crystal & system & functional & Bader net charge Q$_{ads}$ [e] & ΔΦ (after minus before adsorption) [eV] & upper end of the adsorbate's harmonic vibrational spectrum [cm⁻¹] \\
\hline
atomic Cl adsorbed on Al/Ni-terminated NiAl(110) precovered with 8.5 Cl per nm² & surface cell area 0.94 nm² & rev-vdW-DF2 & -0.63 & 0.53 & 240 \\